Simulation summary

According to r2SCAN+rVV10, a wurtzite-type Al0.86B0.14N(0001) capacitor with Si-terminated CoSi2(111) electrodes at zero bias (8 cation planes thick, ordered alloy with zigzag chains of the rarer cation, fluorite-type CoSi2 strained to fit the film, abrupt single-domain model, at the interface that the polarization points toward) (remark: not checked against measurements; the electrode is strained by up to 7.1%; an electrode reconstructed) has a d(outermost film cations–first electrode plane) of 2.34 Å, an interface-plane rumpling on the electrode side of 0.10 Å, an areal Bader charge density of the nearer half of the electrode of -4.98 e/nm², a mean N Bader charge (outermost N sites of the film) of -2.37 e and a furthest extent of the film's nitrogen beyond its last cation layer towards the electrode of -0.47 Å.